When the reaction OctPO3H2 → C8H18O3P* + H* (by O-H scission; OctPO3H2 = octylphosphonic acid) on clean W(110) (1.48 nm² cell) is calculated with r2SCAN+rVV10 (remark: crowded by its periodic images), the transition-state Bader charge of the reacting W atom is 0.10 e, the transition-state Bader charge of the reacting O atom is -1.45 e and the transition-state Bader charge of the reacting H atom is 0.32 e.